Calculated properties

FeCo2PdNi4 in P-4m2, neutral Fe-on-Pd antisite, 32-atom cell, from the pure elements by PBEsol → defect formation enthalpy ΔHf -0.10 eV
monoclinic In3Ga5N8 in Cm, In-site Ge (site 2 of 3), 1 of 6 replaced by LDA (remark: doubtful: it includes the strain energy of another functional's geometry) → substitutional energy 0.27 eV
orthorhombic Sn2PbCdTe4 in Cmmm by PBEsol → θD^el 186.4 K
U2Ni2Sn in P4/mbm, (100) surface, 13.3 Å film by PBEsol → mean density of states in a window of roughly ±0.2 eV centred on EF 1.819 states/eV per atom, spin polarization around the Fermi energy 47.02 %, largest atomic spin magnetic moment 1.172 μB
V4Cr in R-3m by SevenNet-0 (machine-learned potential) (remark: without LO-TO splitting) → top zone-centre optical mode 220 cm^-1
cubic YPd7 in Fm-3m, neutral Y vacancy defect, 32-atom supercell by HSE12s (remark: doubtful) → mean density of states in a window of roughly ±0.4 eV centred on EF 0.766 states/eV per atom
tetragonal Ta4Pt in I4/m, Pt-site Pd, 1 of 5 replaced by HISS → mean density of states in a window of roughly ±0.4 eV centred on EF 0.554 states/eV per atom
monoclinic Cu2Sb2Se5 in C2/m, nanosheet, thickness 1 layer by HSE06+D3(BJ) (remark: doubtful: it includes the strain energy of another functional's geometry) → formation energy 0.03 eV per atom
monoclinic SrPt2As2 (010) in P21/c, t_film = 4.5 Å by HSE06 → mean density of states in a window of roughly ±0.4 eV centred on EF 0.293 states/eV per atom
orthorhombic LaLu2AlO6 (010) in Pmn21, t_film = 11.1 Å by HISS → CBM depth below vacuum 1.33 eV
WPt2Ni, thin (100)-oriented layer, ~10 Å thick ({110} of the parent tetragonal lattice), outermost Ni replaced by Pd by PBEsol+DMFT → largest long-lived d-shell local moment in the paramagnetic state 0.065 μB, max. d-shell μ_inst 1.022 μB, quasiparticle mass renormalisation 1.071
rhombohedral Pb2ZrSnO6 in R3 by r²SCAN → formation energy -2.21 eV per atom
tetragonal Au4Cu3 in I4/mmm by WC (remark: doubtful: it includes the strain energy of another functional's geometry) → formation energy -0.02 eV per atom
tetragonal CsNiC2N2Br in I4/mmm, neutral C antisite on the N site, 28-atom supercell by BEEF-vdW → total magnetic moment per cell 3.001 μB, largest atomic spin magnetic moment 1.479 μB
rhombohedral Pd2NiAu (11-20) in R-3m, t_film = 5.5 Å by HSE12s (remark: doubtful) → work function Φ 4.46 eV
monoclinic Y2InGaAl3N7 in Cm by PBEsol → electron band mass 0.26 m₀
In4Ga3P2As5 in R3m, neutral In vacancy (site 2 of 4), 42-atom cell, from the pure elements by r²SCAN (remark: doubtful) → defect formation enthalpy ΔHf 3.40 eV
rhombohedral Al5As3Sb2 in R3m, neutral As antisite on the Al site (site 5 of 5), 40-atom supercell, referenced to the pure elements by PBEsol → defect formation enthalpy ΔHf 1.80 eV
hexagonal ZrCo3B2 in P6/mmm, B-site C, 1 of 12 replaced by r²SCAN+SOC → substitutional energy 1.15 eV
Ti5TaCo4 in P4/mmm, (110) surface, 6.3 Å film by PBEsol → net spin moment 0.01 Bohr magnetons per atom
ZrCuSi in Pnma, (001) surface, 3.6 Å film by PBEsol → mean density of states in a window of roughly ±0.2 eV centred on EF 0.850 states/eV per atom
tetragonal GeSe2 in I-42d, Se-site Bi, 1 of 32 replaced by LDA (remark: doubtful: it includes the strain energy of another functional's geometry) → substitutional energy 1.18 eV
tetragonal Ba3Ni2O6 in I4/mmm by MACE-MPA-0 (machine-learned potential) → bulk modulus B 86 GPa
Cd4SnGeO8 in C2/m, neutral Ge interstitial, 28-atom cell by HSE06 → calculated largest spacing between adjacent energy levels near the Fermi level 1.304 eV, calculated E_gap (HOMO-LUMO) 1.304 eV